Computed values

At the r2SCAN+U level, InCoF6 (P-1) shows a largest phonon frequency in the Brillouin zone of 632 cm^-1, a highest long-wavelength LO phonon frequency ωLO of 632 cm^-1, a ⟨ωph⟩ of 276 cm^-1, a Debye characteristic temperature from the first moment of the phonon spectrum of 529 K, a widest gap in the phonon density of states of 21 cm^-1 and a phonon zero-point energy EZP of 51.3 meV/atom.
At the r²SCAN level, Al5CuS8 thiospinel shows a largest phonon frequency in the Brillouin zone of 488 cm^-1, a highest long-wavelength LO phonon frequency ωLO of 486 cm^-1, a ⟨ωph⟩ of 273 cm^-1, a Debye characteristic temperature from the first moment of the phonon spectrum of 524 K, a widest gap in the phonon density of states of 7 cm^-1 and a phonon zero-point energy EZP of 50.8 meV/atom.
At the r2SCAN+rVV10 level, BaS2 (C2/c) shows a largest phonon frequency in the Brillouin zone of 476 cm^-1, a ⟨ωph⟩ of 167 cm^-1, a Debye characteristic temperature from the first moment of the phonon spectrum of 320 K, a widest gap in the phonon density of states of 248 cm^-1, a phonon zero-point energy EZP of 31.1 meV/atom and an isochoric specific heat capacity (298 K) of 0.345 J/g·K.
At the r²SCAN level, benitoite-type TlGe3TaO9 shows a largest phonon frequency in the Brillouin zone of 988 cm^-1, a ⟨ωph⟩ of 380 cm^-1, a Debye characteristic temperature from the first moment of the phonon spectrum of 730 K, a widest gap in the phonon density of states of 162 cm^-1, a phonon zero-point energy EZP of 70.7 meV/atom and an isochoric specific heat capacity (298 K) of 0.344 J/g·K.
According to r2SCAN+rVV10, Mn2CaSb2 (P-3m1) has a largest phonon frequency in the Brillouin zone of 223 cm^-1, a highest long-wavelength LO phonon frequency ωLO of 223 cm^-1, a ⟨ωph⟩ of 138 cm^-1, a Debye characteristic temperature from the first moment of the phonon spectrum of 265 K, a widest gap in the phonon density of states of 8 cm^-1 and a phonon zero-point energy EZP of 25.7 meV/atom.
At the r²SCAN level, Ca2Si9B36C (Cm) shows a largest phonon frequency in the Brillouin zone of 1101 cm^-1, a ⟨ωph⟩ of 600 cm^-1, a Debye characteristic temperature from the first moment of the phonon spectrum of 1151 K, a widest gap in the phonon density of states of 42 cm^-1, a phonon zero-point energy EZP of 111.6 meV/atom and an isochoric specific heat capacity (298 K) of 0.869 J/g·K.
At the r2SCAN+rVV10 level, Cd2SnSiAs4 (I-42m) (remark: may be too low, without LO-TO splitting) shows a largest phonon frequency in the Brillouin zone of 400 cm^-1.
According to r2SCAN+rVV10, Sn2Mg2AsP3 (C2) has a largest phonon frequency in the Brillouin zone of 385 cm^-1, a highest long-wavelength LO phonon frequency ωLO of 385 cm^-1, a ⟨ωph⟩ of 219 cm^-1, a Debye characteristic temperature from the first moment of the phonon spectrum of 420 K, a widest gap in the phonon density of states of 22 cm^-1 and a phonon zero-point energy EZP of 40.7 meV/atom.